1. monoclinic MgNiIn3 (P2_1/m, no. 11): r²SCAN formation energy from the elements -0.10 eV/atom
2. monoclinic Li2Cr2O7·2H2O (Cc, no. 9): r²SCAN electron density-of-states effective mass 16 m0, NC (300 K) 1.6e+21 cm⁻³, splitting between the lowest and second-lowest conduction bands 0.00 eV, m*_DOS,h 24 m0, Nv at room temperature 3e+21 cm⁻³, energy separation between the two highest valence bands 0.00 eV